C in Fd-3m, Zr on C's site by DD-RSH-CAM → emission width at 300 K (electron capture at charge +1) 0.44 eV
polar orthorhombic HfO2 in Pca2_1, W_Hf center by hybrid DFT (HSE06) → emission width at 300 K (electron capture at charge +2) 0.69 eV
zinc-blende Ge0.5Si0.5 in F-43m, Sr_Ge center by hybrid DFT (HSE06) (remark: not converged with the cell's size) → emission width at 300 K (electron capture at charge 0) 0.22 eV
YAG (Al5O12Y3) in Ia-3d, Ta_i center by hybrid DFT (HSE06) (remark: a lower state may be missing; an unsure finite-size correction; this method missed its lab check on levels) → emission width at 300 K (electron capture at charge +5) 0.74 eV
4H-CSi in P6_3mc, Cr_Si center, substitutional site 2b, coordination number 4 with C ligands, mean bond length at the site 1.89 Å by hybrid DFT (HSE06) (remark: this method missed its lab check on levels) → emission width at 300 K (hole capture at charge -1) 0.45 eV
cubic O3Y2 in Ia-3, Ce_Y center, Wyckoff 8a site, 6-fold coordinated by O, mean neighbour distance 2.28 Å by DD-RSH-CAM (remark: not checked against measurements) → emission width at 300 K (hole capture at charge 0) 0.78 eV
Si2ON2 in Cmc21, Mg on Si's site by hybrid DFT (HSE06) → emission width at 300 K (electron capture at charge -1) 0.80 eV
cubic O3Sc2 in Ia-3, La_Sc center, Wyckoff 8a site, 6-fold coordinated by O, mean neighbour distance 2.12 Å by hybrid DFT (HSE06) → emission width at 300 K (electron capture at charge +1) 0.77 eV